[DFT-HSE06] InCu6Cd [P-6m2, no. 187]: volume per atom = 14.2 Å^3/atom
[DFT-PBEsol] CoBaSiO6 [P312, no. 149], keeping the BaIrSiO6 lattice: wavenumber of the lowest-lying optical phonon at the Brillouin zone centre (negative if imaginary) = 77.70 cm⁻¹
[DFT-PBEsol] SnSiGe2 [P3m1], +3% biaxial strain in the (0001) plane: volume per atom = 26.0 Å^3/atom
[DFT-r2SCAN] Rh4As4Se3S [Cm, no. 8]: average nearest-neighbor distance around S (CN = 4) = 2.441 Å, average nearest-neighbor distance around Se (CN = 4) = 2.488 Å
[BEEF-vdW] In4N3As [P3m1, no. 156]: volume per atom = 19.2 Å^3/atom
[DFT-r2SCAN] AuRb2CsF4 [Imm2, no. 44]: formation energy per atom = -2.23 eV per atom
[PET-OMat-S (machine-learned potential)] ZnPdZrHf [P4mm, no. 99]: volume per atom = 18.5 Å^3/atom
[TPSS] Sr3BaCl4Br4 [I4mm, no. 107] (remark: doubtful: it includes the strain energy of another functional's geometry): formation energy per atom = -2.44 eV per atom